First-principles data

RhPdNiAl [F-43m], neutral nickel-on-palladium antisite defect (Ni_Pd), 32-atom cell, from the pure elements
functional: SevenNet-0 (machine-learned potential)
E_form: 0.23 eV

Ti5Co [P63/mmc], neutral cobalt vacancy (V_Co), 36-atom cell, Ti-rich
functional: GGA-PBEsol
E_form: 1.11 eV

rock salt lead polonide, neutral hydrogen interstitial defect (H_i), 32-atom cell, Po-rich
functional: HSE06 hybrid DFT
remark: doubtful: it includes the strain energy of another functional's geometry
E_form: 1.87 eV

Ta2Nb6AsP7 [Pm], neutral phosphorus vacancy (V_P) (site 2 of 7), 32-atom cell, from the pure elements
functional: OFR2
remark: doubtful: it includes the strain energy of another functional's geometry
E_form: 4.35 eV

Fe3Co2Ga3 [R3m], neutral cobalt-on-iron antisite defect (Co_Fe) (next to 6 Co, 1 Fe and 7 Ga), 48-atom cell, from the pure elements
functional: vdW-DF2
remark: doubtful: it includes the strain energy of another functional's geometry
E_form: -0.43 eV

Ca4MgAg [P4/mmm], neutral calcium self-interstitial (Ca_i), 24-atom cell, from the pure elements
functional: HSE06 hybrid DFT
remark: doubtful: it includes the strain energy of another functional's geometry
E_form: 2.28 eV

Pd3Au4Bi [I4/mmm], neutral bismuth vacancy (V_Bi), 32-atom cell, from the pure elements
functional: r2SCAN meta-GGA
E_form: 1.02 eV

Cr2Ir9Ni [P4/mmm], neutral Cr vacancy, 48-atom cell, from the pure elements
functional: r2SCAN meta-GGA
remark: doubtful
E_form: 3.21 eV